When a 2D form of Fe2SbPSe6 (biaxial in-plane strain ε = +6%) is calculated with GGA-PBEsol, the mean distance to the nearest neighbour is 2.369 Å, the height between the outermost atoms is 3.090 Å, the shortest distance from Sb to its first shell of neighbours is 2.544 Å and the longest distance from Sb to its first shell of neighbours is 2.800 Å.